Compound & Space group & Case & Theory & Remark & Formation energy [eV per atom] & lab value \\
\hline
FeCo3Ni12 & P4/mmm & - & r2SCAN & - & -0.03 & - \\
Sc3CoRh2Pt6 & C2/m & - & HSE06 & doubtful & -1.11 & - \\
Ba$_2$SrB$_2$O$_6$ & #12 & - & r2SCAN & - & -3.05 & - \\
intermetallic MnFe$_4$ & #139 & - & OFR2 & - & 0.03 & - \\
Sc2Pt4AlGe & Amm2 & - & HSE06 & doubtful: it includes the strain energy of another functional's geometry & -1.25 & - \\
intermetallic MgSc$_2$Fe & #123 & - & r2SCAN & - & -0.04 & - \\
RuSe2 & C2/m & sheet, 1 layer & SG4 & doubtful: it includes the strain energy of another functional's geometry & -0.34 & - \\
TiNb$_4$Ge$_3$ (titanium niobium germanide) & #140 & - & vdW-DF3-opt2 & doubtful: it includes the strain energy of another functional's geometry & -0.55 & - \\
NaLi3C4N4 & Pm & - & r2SCAN & doubtful: the cell isn't fully relaxed & -0.37 & - \\
Y$_6$MoO$_{12}$ (yttrium molybdenum oxide) & #148 & - & LDA & doubtful: it includes the strain energy of another functional's geometry & -3.68 & - \\
intermetallic Au$_3$Ag & #194 & - & PBEsol & - & -0.04 & - \\
Mg$_5$Zn$_7$Ge$_6$O$_{24}$ & #1 & - & r2SCAN+D3(BJ)-ATM & doubtful: it includes the strain energy of another functional's geometry & -2.08 & - \\
intermetallic TiW$_2$Al$_9$ & #69 & - & OFR2 & doubtful: it includes the strain energy of another functional's geometry & -0.25 & - \\
IrNi$_3$Se$_8$ (iridium nickel selenide) & #164 & - & PBEsol & doubtful: it includes the strain energy of another functional's geometry & -0.29 & - \\
MgCd3S2Te2 & Cm & - & r2SCAN & - & -0.84 & - \\
V$_3$MoB$_4$ (vanadium molybdenum boride) & #6 & - & optB88-vdW & doubtful: it includes the strain energy of another functional's geometry & -0.73 & - \\
intermetallic V$_2$FePt$_6$ & #189 & - & r2SCAN+rVV10 & not the ground state; doubtful: it includes the strain energy of another functional's geometry & -0.43 & - \\
MgIrGe (magnesium iridium germanide) & #189 & - & PBEsol & - & -0.44 & - \\
KCdSbCl$_6$ & #149 & - & r2SCAN+SOC & doubtful: it includes the strain energy of another functional's geometry & -1.41 & - \\
RhSeI & #11 & two-dimensional structure, 1L nanosheet & SG4 & doubtful: it includes the strain energy of another functional's geometry & -0.43 & - \\
Sc$_2$LiAgHf$_2$Se$_8$ & #44 & - & LAK & doubtful: it includes the strain energy of another functional's geometry & -1.50 & - \\
Sc$_3$Zr$_3$MnSb$_2$ (scandium zirconium manganese antimonide) & #189 & - & r2SCAN & - & -0.58 & - \\
intermetallic RhAuGa$_3$ & #12 & - & optB88-vdW & doubtful: it includes the strain energy of another functional's geometry & -0.27 & - \\
Li$_2$EuGeS$_4$ & #121 & - & HSE06 & doubtful: it includes the strain energy of another functional's geometry & -1.36 & - \\
intermetallic Hf$_5$PtZn$_4$ & #123 & - & PET-OMat-S (machine-learned potential) & - & -0.36 & - \\
intermetallic Sc$_2$RuZn$_2$ & #139 & - & BEEF-vdW & doubtful: it includes the strain energy of another functional's geometry & -0.43 & - \\
InAl4As4Sb & R3m & - & r2SCAN & - & -0.48 & - \\
La2W2O9 & P-1 & - & PBEsol & - & -2.85 & formation enthalpy -3707 kJ/mol, or -2.955 eV/atom \\
ytterbium dodecaboride & #225 & - & PBEsol & - & -0.22 & - \\
SnPo & F-43m & - & PET-MAD-S 1.6 (machine-learned potential) & - & 0.12 & - \\
Cs$_2$Br$_2$ClF$_3$ & #156 & - & PBEsol & - & -1.69 & - \\
intermetallic SrMg$_2$Rh & #160 & - & r2SCAN & - & -0.23 & - \\